{"formula": "CsBrF6(11-20)", "sg": "R-3m, #166", "case": "14.4 Å thick", "xc": "r2SCAN-L", "ionisation energy [eV]": 7.88}
{"formula": "AuTlS2(100)", "sg": "P4/mbm, #127", "case": "3.7 Å thick", "xc": "DFT-PBEsol", "ionisation energy [eV]": 4.98}
{"formula": "Ge3Si(110)", "sg": "P21/m, #11", "case": "H-capped slab of thickness 10.1 Å", "xc": "sX-LDA", "ionisation energy [eV]": 4.88}
{"formula": "GaBNP", "sg": "C2/m, #12", "case": "atomically thin sheet, 2-layer stack", "xc": "r2SCAN+D3(BJ)", "ionisation energy [eV]": 5.54}
{"formula": "YbAl2Si2(11-20)", "sg": "P-3m1, #164", "case": "8.3 Å thick", "xc": "DFT-r2SCAN", "remark": "4f levels left out", "ionisation energy [eV]": 3.97}
{"formula": "Ba2PbF6(100)", "sg": "Immm, #71", "case": "8.6 Å thick", "xc": "N12", "ionisation energy [eV]": 5.92}
{"formula": "AgBiSTe(100)", "sg": "P4/nmm, #129", "case": "4.7 Å thick", "xc": "DFT-r2SCAN", "ionisation energy [eV]": 5.09}
{"formula": "MgCdSSe", "sg": "Pmn21", "case": "(100) surface, 10.4 Å film", "xc": "HSEsol", "ionisation energy [eV]": 6.63}
{"formula": "Ag2TeO3(001)", "sg": "P21/c, #14", "case": "10.8 Å thick", "xc": "HSE12s", "ionisation energy [eV]": 5.95}
{"formula": "Cd3Hg2S4Se(100)", "sg": "I-4m2, #119", "case": "8.3 Å thick", "xc": "DFT-PBEsol", "ionisation energy [eV]": 5.59}
{"formula": "TeSe2", "sg": "C2, #5", "case": "atomically thin sheet, 3-layer stack", "xc": "DFT (LDA)", "ionisation energy [eV]": 5.34}
{"formula": "EuZnSbF", "sg": "P4/nmm", "case": "(100) surface, 8.5 Å film", "xc": "DFT-PBEsol", "ionisation energy [eV]": 2.91}
{"formula": "Li4CaSb2(11-20)", "sg": "R-3m, #166", "case": "9.3 Å thick", "xc": "DFT-PBEsol", "ionisation energy [eV]": 3.93}
{"formula": "CdO(110)", "sg": "I4/mcm, #140", "case": "10.8 Å thick", "xc": "DFT-r2SCAN", "ionisation energy [eV]": 4.92}
{"formula": "Mg2MnI6", "case": "atomically thin sheet", "xc": "HISS", "ionisation energy [eV]": 7.28}
{"formula": "Cd4ZnS4Se(010)", "sg": "Imm2, #44", "case": "6.1 Å thick", "xc": "DFT-PBEsol", "ionisation energy [eV]": 5.65}